compound & symmetry & theory & remark & energy difference ΔE with respect to the Cc ordered configuration [meV per atom] \\
\hline
MgZn$_{3}$O$_{4}$ & Pc & r2SCAN+rVV10 & doubtful: it includes the strain energy of another functional's geometry & -0.331 \\